DFT results

one excess H2O in molecular or dissociated (2 OH) form in a-InGaZnO4 generated by melt quenching at 270 K/ps, at a site beside a void where it rests at charge 0 as two hydroxyls, with O bonded to Ga at 1.88 Å, In at 2.14 Å, and O bonded to Ga at 1.90 Å, In at 2.24 Å, Fermi level at the conduction band minimum, against water vapour
functional: HISS
remark: a learned potential made the glass; not checked against measurements, and a related check on crystals missed; without dispersion; one site in one model; includes a lasting rearrangement of the glass
formation energy of the defect in the 0 charge state: -1.32 eV